Calculated properties

Task: estimate the r²SCAN+rVV10 result for the (111) face of cubic dicalcium stannide in Fm-3m.
Answer: surface formation energy 0.57 J m⁻²

Task: estimate the r2SCAN result for the (331) face of Heusler Au₂InPr.
Answer: surface formation energy 0.95 J m⁻²